Calculated properties

amorphous In-Ga-Zn oxide (In:Ga:Zn = 2:3:1), In atom (bonded to 5 O; 3.38 Å from the defect) at interstitial H (charge +1; as a hydroxyl; nearest metals Zn at 2.5 Å, In at 2.7 Å, Zn at 2.7 Å, In at 2.8 Å and Ga at 3.1 Å) / LAK on r2SCAN geometries (remark: such values missed their lab check, which had only other elements; a learned potential made the glass; includes a lasting rearrangement of the glass) / ¹¹⁵In NQCC (C_Q) 222 MHz
hydroxylated (1-102)-oriented α-Al2O3 slab with 4.1 singly coordinated and 4.1 bridging OH groups per nm², surface Al atom (bonded to 5 O, and to O of the adsorbate; 1.6 Å below the adsorbate-free surface's top heavy atom) beside intact adsorbed acetylacetone (enol), coverage 0.82 per nm² / r2SCAN ΔSCF on r2SCAN+rVV10 geometries (remark: its calibration, in a metal, may not carry over; at best metastable, as a reacted form is lower) / Al 2p3/2 binding energy (referenced to the vacuum level of the adsorbate-free surface, calibrated to one measured line) 79.07 eV
surface reaction CH2CCHC(a) → CHCCHC(a) + H(a) on the Si termination of HfSi(210) (unit cell axes b < c < a) / harmonic transition-state theory on rev-vdW-DF2 (remark: this method missed its lab check on barriers) / log10(k1/s⁻¹), forward step, T = 200 °C 0.1 / log10(k1/s⁻¹), forward step, T = 300 °C 2.4 / log10(k1/s⁻¹), forward step, T = 400 °C 4.0 / log₁₀(k_−1/s⁻¹), reverse step, per site with θ = 1 for each reacting adsorbate, T = 300 °C 6.9
reaction ScCp3* → ScCp2* + (Cp)* on Sc/Si-terminated ScSi(010) (axes c < a < b) / r2SCAN+rVV10//rev-vdW-DF2 (remark: the same calculation in rev-vdW-DF2 missed its lab check; an adsorbate's ring lies on the surface, and has nearly left its metal; only an estimate, as no saddle converged) / intrinsic activation energy of the surface step, from the adsorbed reactant 0.04 eV
the gas-phase dissociation V(NtBu)Cl3 → V(NtBu)Cl2 + Cl / B2GP-PLYP-D3(BJ)//ωB97X-D3(BJ) (remark: not checked against measurements; the double hybrid and the other functionals disagree; spin-contaminated) / BDE at 0 K 4.82 eV
Cl-terminated Si(100)-(2×1), one Cl per dimer atom, etch step (*Si)2(*SiCl)SiCl + Cl(g) → Si-Cl-Si, with the radical bridging the two atoms whose bond has parted (Cl• breaking the Si-Si dimer bond; doped with P; P in place of a subsurface Si, two bonds from the site), 1.18 nm² cell / HSE06-D3(BJ)//r2SCAN+rVV10 (remark: not checked against measurements; a structure isn't fully relaxed; its electronic state is in doubt; without the halogen atom's spin-orbit coupling) / ΔE_rxn (separated reactants → product) -1.17 eV
amorphous Ga-Zn oxide (Ga:Zn = 1:5), O atom (bonded to 1 Ga and 3 Zn; 3.21 Å from the defect) at an O vacancy (charge +2; the missing O was bonded to 4 Zn; nearest metals Zn at 2.0 Å, Zn at 2.2 Å, Zn at 2.6 Å, Zn at 2.9 Å and Zn at 3.3 Å) / r2SCAN (remark: not checked against measurements; a learned potential made the glass; without the cell's charged background, about 0.2 eV higher per unit of positive charge; with the core hole its sign may differ) / initial-state O 1s core-level binding energy shift relative to the O average in the defect-free film 0.13 eV / initial-state O 1s core-level binding energy shift relative to the same atom in the defect-free structure 0.26 eV
antipolar o-HfO2 (100) film (Pbca, freestanding, 6 cation layers thick), indexed on a 10.0 × 5.2 × 5.0 Å cell, at -3% biaxial strain, bare / one-shot HSE06 on r2SCAN+rVV10 orbitals and geometries (remark: not checked against measurements; it may have no barrier to the lower form; only metastable; the k-mesh can miss a band edge) / ionisation energy on the higher-vacuum-level side 8.53 eV / ionization energy of the surface with the lower vacuum level 8.48 eV / electron affinity of the surface with the higher vacuum level 3.13 eV / electron affinity relative to the lower of the film's two vacuum levels 3.08 eV